compound  symmetry  case  functional  remark  me* [m₀]
Cs2TeCl4Br2  I4/mmm, no. 139  -  PBEsol  -  0.52
AgCrP2S6  P2/c, no. 13  -  HSE03  not the ground state  1.34
Rb2AgRhCl6  Fm-3m, no. 225  -  PBEsol  -  0.41
Cu2SiS3  Imm2, no. 44  -  r²SCAN  -  0.40
BaSrGe2N4  I-4, no. 82  -  HSE06  -  0.30
CdBiS2Cl  C2/m, no. 12  -  r²SCAN  -  0.37
Ag2ZnGeS4  Pmn21, no. 31  -  vdW-DF2  -  0.15
ordered W0.2Mo0.8Se2  Cm, no. 8  nanosheet, layer number N = 1  HSEsol  -  0.42